Formula, Case, Theory, Remark, Result
"trimethyl(pyrrolidino)silane adsorbed on TiN(111), with a full layer of O in the places of the next N, and H on one O in three", "coverage 1.08 × 10¹⁴ cm⁻², molecular state", vdW-DF2, "not checked against measurements; an idealized termination; at best metastable, as a reacted form is lower in r2SCAN+rVV10", binding energy to the surface (negative if bound) -0.62 eV
"SiCl4 adsorbed on Si(111), with one OH on each top Si atom", "coverage 0.87 per nm², intact", HSE06-D3//r2SCAN+rVV10, not checked against measurements; an idealized termination, binding energy to the surface (negative if bound) -0.40 eV
"ZrCl4 adsorbed on amorphous Si2N2O with 1.7 NH2, 3.4 OH and 3.4 NH per nm²", "coverage 0.85 per nm², intact", ωB97M-V//r2SCAN+rVV10, "not checked against measurements; one small patch, and a learned potential made the glass; the surface is metastable, as it has a lower form", binding energy to the surface (negative if bound) -1.90 eV
"CO/hydroxylated anatase TiO2(001), terminal OH density 4.7 nm⁻²", "coverage 0.78 × 10¹⁴ cm⁻², molecular state", rev-vdW-DF2//r2SCAN+rVV10, not checked against measurements; the real surface's reconstruction is left out, binding energy to the surface (negative if bound) -0.23 eV
CO adsorbate on F-modified α-cristobalite SiO2(101) (F: 4.9 nm⁻²), "coverage 0.61 × 10¹⁴ cm⁻², molecular state", rev-vdW-DF2//r2SCAN+rVV10, not checked against measurements, binding energy to the surface (negative if bound) -0.14 eV
"HCOOH on hydroxylated m-HfO2 (-111) with 2.3 on-top OH, 2.3 bridging OH and 2.3 co-adsorbed H2O molecules per nm²", "coverage 0.76 × 10¹⁴ cm⁻², molecular state", RPBE-D3//r2SCAN+rVV10, "not checked against measurements; at best metastable, as a reacted form is lower in r2SCAN+rVV10", binding energy to the surface (negative if bound) -0.87 eV
Ru(chd)(CO)3 adsorbed on Ru(0001) precovered with 7.5 NH per nm², "1.59 nm² cell, chd: 1,3-cyclohexadiene", r2SCAN+rVV10//rev-vdW-DF2, the same calculation in rev-vdW-DF2 missed its lab check on clean surfaces, ΔE_ads (negative for stable adsorption) -3.60 eV; coverage-induced change in adsorption energy from the clean surface (positive if weaker) 0.79 eV
CHCCHCHCCH/Mo(111) adsorption system, -, rev-vdW-DF2, this method missed its lab check, ΔE_ads (negative for stable adsorption) -7.32 eV; energy of formation from CH4(g) and H2(g) 4.09 eV